Computed values

| formula | symmetry | system | theory | remark | result |
|---|---|---|---|---|---|
| Hg<sub>3</sub>Se<sub>4</sub>Zn | R3m | (11-20) in-plane biaxial strain of +1% | MACE-MPA-0 (machine-learned potential) | - | E(ε) − E(0) 1.308 meV atom⁻¹; mean in-plane stress σ<sub>∥</sub> (positive = tensile) 0.723 GPa |
| Ge<sub>2</sub>HfO<sub>7</sub>Sn | C2 | - | r²SCAN+D3(BJ)-ATM | - | directional harmonic mean hole mass ⟨1/m<sub>h</sub>*⟩⁻¹ 1.962 m₀ |
| C15 LaMg<sub>2</sub> | - | - | DFT-HSE06 | - | min. optical phonon freq. at Γ (imag. as negative) 55.80 cm-1 |
| Al<sub>2</sub>BInN<sub>4</sub> | P-42m | - | DFT-PBEsol | without LO-TO splitting | top zone-centre optical mode 731 cm-1 |
| GaLa<sub>2</sub>Zn | P4/mmm | - | WC | - | electronic DOS in a window of about ±0.2 eV centered on the Fermi energy 0.995 states/eV per atom; ⟨v<sub>F</sub>⟩ 3.390 10⁵ m/s |
| Co<sub>4</sub>Si | I4/m | uniaxial strain ε = -1% along [001] | DFT-r2SCAN | - | electronic DOS in a window of about ±0.2 eV centered on the Fermi energy 0.730 states/eV per atom; near-E<sub>F</sub> spin polarization -53.38 %; maximum atom-resolved spin moment 1.669 Bohr magnetons; E(ε) − E(0) 0.568 meV atom⁻¹; applied uniaxial stress (σ > 0 for tension) -1.485 GPa |
| As<sub>2</sub>OSr<sub>4</sub> | I4mm | - | DFT-r2SCAN | without LO-TO splitting | top zone-centre optical mode 357 cm-1 |
| La2SnSe4 | C2/m | on the lattice of Y2SnSe4 | BLYP | - | calculated E<sub>g</sub>^dir 1.640 eV |
| GeSbTe3 | R3m | -2.4% uniaxial strain along [1-100], other dimensions held | DFT (LDA) | - | min. optical phonon freq. at Γ (imag. as negative) 51.16 cm-1 |
| Tl2HgSiSe4 | I-42m | at 0.5 GPa | DFT-PBEsol | - | min. optical phonon freq. at Γ (imag. as negative) 24.65 cm-1 |
| CsK2PO4 | I-42m | at 5 GPa | PET-OMAD-S (machine-learned potential) | - | mean atomic volume 16.7 Å3/atom |
| NbRb<sub>3</sub>Se<sub>4</sub> | I-43m | - | PET-OMat-S (machine-learned potential) | - | mean atomic volume 37.9 Å3/atom |
| tellurium disulfide (TeS<sub>2</sub>) | C2 | under +2.25% shear between [001] and [010] | HSE06+D3 | - | ⟨d<sub>NN</sub>⟩ 2.176 Å; minimum distance from Te to its nearest neighbors 2.418 Å; distance from Te to its farthest first-shell neighbor 2.419 Å |
| KNaS | P4/nmm | - | DFT-PBEsol | - | directional harmonic mean hole mass ⟨1/m<sub>h</sub>*⟩⁻¹ 2.593 m₀; modulus of rigidity (Hill average) 12.71 GPa; modulus of elasticity (Hill average) 32.38 GPa; Voigt-Reuss-Hill Poisson ratio ν<sub>VRH</sub> 0.274; polycrystalline P-wave velocity 4.641 km s⁻¹ |
| Be<sub>4</sub>O<sub>3</sub>S | Amm2 | - | DFT-PBEsol | - | min. optical phonon freq. at Γ (imag. as negative) 134.6 cm-1; mean clamped-ion dielectric constant 3.945; static refractive index n(0) averaged over directions 1.986 |
| MgCaNi2P2 | P-3m1 | - | DFT-r2SCAN | - | mean atomic volume 15.2 Å3/atom |
| Co2Ag3 | R-3m | - | AM05 | - | calculated band gap 0.00 eV |
| Ir<sub>3</sub>W | Pm-3m | - | HISS | - | min. optical phonon freq. at Γ (imag. as negative) 103.8 cm-1 |
| MoW<sub>4</sub> | P-1 | - | vdW-DF2 | - | electronic DOS in a window of about ±0.4 eV centered on the Fermi energy 0.572 states/eV per atom |
| tin ditelluride (SnTe<sub>2</sub>) | R-3m | using the TiTe<sub>2</sub> cell parameters | DFT (LDA) | - | min. optical phonon freq. at Γ (imag. as negative) 83.50 cm-1 |
| rock-salt YP | Fm-3m | - | DFT-PBEsol | - | Voigt-Reuss-Hill Poisson ratio ν<sub>VRH</sub> 0.221; polycrystalline P-wave velocity 6.215 km s⁻¹; isotropic aggregate V<sub>S</sub> 3.719 km s⁻¹; θ<sub>D</sub> from the mean sound velocity 437.4 K |
| AgAl<sub>4</sub>Si | I4<sub>1</sub>/amd | - | mBEEF | - | electronic DOS in a window of about ±0.4 eV centered on the Fermi energy 0.290 states/eV per atom |
| In2GaAlS4 | I-4 | - | PET-MAD-S 1.6 (machine-learned potential) | without LO-TO splitting | top zone-centre optical mode 441 cm-1 |
| CaGa<sub>2</sub>S<sub>2</sub>Se<sub>2</sub> | Cccm | - | HSE12 | - | bulk modulus B 39 GPa |